orthorhombic CoVSc (Imma) was studied in DFT (r2SCAN), where its average volume per atom equals 14.7 Å^3/atom. Within DFT (r2SCAN), hexagonal GaNi3La2 (P6_3/mmc) is found to have an imaginary part of the interband dielectric function at 3 eV of 13 and an imaginary part of the interband dielectric function at 5 eV of 4.7. Within DFT (r2SCAN), tetragonal Rh6ZrU (P4/mmm) is found to have a Re(ε) at 633 nm of -0.03 and an imaginary permittivity ε″ at 633 nm of 22. Within DFT (r2SCAN), C14 Laves phase Fe2Nb is found to have an electronic density of states at the Fermi level N(E_F) of 0.88 per eV per atom. tetragonal SnNi9V2 (P4/mmm) was studied in DFT (r2SCAN), where its ħω_p equals 2.25 eV, its square root of the mean-square Fermi velocity equals 1.79 ×10⁵ m/s, its electrical resistivity times electron MFP equals 20.8 ×10⁻¹⁶ Ω m², its ω_p,min equals 1.56 eV, its maximum plasma frequency equals 2.52 eV and its resistivity–mean free path product along the best axis equals 16.3 ×10⁻¹⁶ Ω m². rhombohedral HgRb2Cs2Sb2 (R-3m) was studied in r²SCAN+rVV10, where its magnitude of C_Q(Rb) equals 4.67 MHz, its highest nuclear quadrupole resonance frequency of rubidium equals 2.33 MHz, its V_zz(Sb) equals 24.8 ×10²¹ V/m², its antimony electric field gradient (EFG) asymmetry parameter equals 0.00, its magnitude of C_Q(Sb) equals 325 MHz and its highest nuclear quadrupole resonance frequency of antimony equals 97.5 MHz. orthorhombic ZnSr2Ge3 (Fmmm) was studied in DFT (r2SCAN), where its Re(ε) at 633 nm equals 6.0 and its imaginary permittivity ε″ at 633 nm equals 9.6. Within r²SCAN+rVV10, triclinic C12H8CuN4O2 (P-1) is found to have an average electron effective mass of 33.00 m0. Within DFT (r2SCAN), NaInCr4S8 (F-43m) is found to have an E_form of -1.05 eV atom⁻¹. Within DFT (r2SCAN), monoclinic Mn4NbZr (C2/m) is found to have a net spin moment of 0.00 Bohr magnetons per atom. rhombohedral Co3TeO8 (R-3m) was studied in r²SCAN+U, where its d(log moment)/d(log volume) equals 2.54 and its bulk modulus equals 117 GPa. Within DFT (r2SCAN), InSn3 (P21/m) is found to have an unscreened Drude plasma energy of 6.43 eV, a lowest unscreened intraband plasma energy over electric-field directions of 5.66 eV, a lowest volume plasmon energy E_p of 12.57 eV, a negative of the ratio of the real to the imaginary part of the permittivity at 633 nm of 1.2, a solar absorptance α_s (opaque) of 18 % and a T_vis of a 10 nm film of 12 %. Within DFT (r2SCAN), Pd2Pt3Ag (P-3m1) is found to have a volume-specific absorption cross-section σ_abs/V of a small sphere in H₂O (400–700 nm) of 15 μm²/μm³ and a volume-specific absorption cross-section σ_abs/V of a small sphere in H₂O (700–1350 nm) of 2.6 μm²/μm³. Within r²SCAN+U+rVV10, triclinic Co2CdCsCl8 (P-1) is found to have an average volume per atom of 26.1 Å^3/atom. triclinic Mn2Ti3VP6O24 (P1) was studied in r²SCAN+U, where its 44 component of the elastic stiffness tensor in Voigt notation equals 63.1 GPa, its 55 component of the elastic stiffness tensor in Voigt notation equals 59.5 GPa, its 66 component of the elastic stiffness tensor in Voigt notation equals 57.0 GPa, its 14 component of the elastic stiffness tensor in Voigt notation equals 2.4 GPa, its 15 component of the elastic stiffness tensor in Voigt notation equals -6.5 GPa and its 16 component of the elastic stiffness tensor in Voigt notation equals 2.4 GPa. tetragonal Sn2Ni4Sm (I4/mcm) was studied in DFT (r2SCAN) (remark: metallic, and in good metals electrons carry most of the heat), where its Pugh ratio (K/G) equals 3.97, its compressional wave velocity equals 4.47 km s⁻¹, its v_t equals 1.94 km s⁻¹, its Debye velocity equals 2.19 km s⁻¹, its T_D equals 258 K and its κ_L,min equals 0.72 W/m·K.